Simulation summary

Task: estimate the RPBE//rev-vdW-DF2 result for the reaction CH3CHCH* → CH3CCH* + H* on Si-terminated IrSi(011) (axes b < a < c).
Answer: activation barrier from the adsorbed reactant 1.05 eV

Q: What does optB88-vdW//rev-vdW-DF2 give for the reaction RuO(EtCp)* → Ru(EtCp)* + O* on Ru(0001) (remark: the same calculation in rev-vdW-DF2 missed its lab check)?
A: The activation barrier from the adsorbed reactant is 0.17 eV.